Formula, Case, Theory, Remark, Segregation energy from a substitutional site in bulk TiSi2 (negative if bound) [eV]
W on the Si site at the (131) twin boundary in C54 TiSi2, "on the Si site 3.2 Å from the boundary plane, 1 solute atom per 0.73 nm², a < b < c setting", r2SCAN, not checked against measurements, -0.26